Calculated properties

| Formula | System | Functional | Remark | Quadrupole coupling C_Q of ¹⁷O [MHz] |
|---|---|---|---|---|
| low-density amorphous InGaZnO₄ (5.53 g/cm³) | O atom (bonded to 2 In and 1 Ga at 1.88 to 2.22 Å), quenched, defect-free, sample ID 2 | r2SCAN with semicore states | such values missed their lab check; a learned potential made the glass | -3.72 |